Calculated properties

## Bi3SbSe6, sheet
rSCAN results
theoretical band gap: 1.00 eV

## AlZr4HfN6 [Pm]
AM05 results
DOS within ~0.4 eV of EF: 0.266 states/eV per atom

## WCrB2 [Amm2], +2.4% biaxial strain in (100), no Poisson relaxation
GGA-PBE results
theoretical band gap: 0.00 eV

## AlGa2InO6 [R3], shear strain of +2.25% between the [0001] and [11-20] directions
GGA-PBEsol results
conduction-band effective mass: 0.24 mₑ

## VTa3C4 [Pm-3m], lattice fixed to that of Hf3VC4
GGA-PBEsol results
transverse wave speed cT in a polycrystalline solid: 4.009 km/s
Debye temperature from elastic wave velocities: 581.7 K

## Pb2ZrTiO6 [Amm2]
MACE-MPA-0 (machine-learned potential) results
remark: doubtful: it relaxed to a cell whose proportions differ from the given one's by over 8%; without LO-TO splitting
highest-frequency Γ mode without LO–TO splitting: 786 cm-1

## NiCo3Si8 [Pmmm], +4.5% strain applied along the [100] axis
GFN1-xTB (tight binding) results
atomic volume: 14.1 Å3/atom

## YSc2In2N5 [R3m]
GGA-PBEsol results
atomic volume: 12.3 Å3/atom